Simulation summary

W2SeTe3 (P-3m1), As substituting for Se, 1 in 8 / r2SCAN (remark: doubtful: the moment doesn't fit the electron count, so bands are partly filled on this k-mesh) / total spin magnetic moment of the cell 0.778 μ_B / largest local spin magnetic moment μ_spin 0.118 μ_B
ZnNi₇ (Fm3̄m), neutral interstitial oxygen atom (Oᵢ), 32-atom cell / HSE06 (remark: doubtful: the cells may be in different spin or electronic states, so their differences needn't come from the stated change) / total spin magnetic moment of the cell 21.35 μ_B / largest local spin magnetic moment μ_spin 0.933 μ_B